First-principles data

CaMg5AlGa [No. 15] | HSE | calculated E_gap: 0.00 eV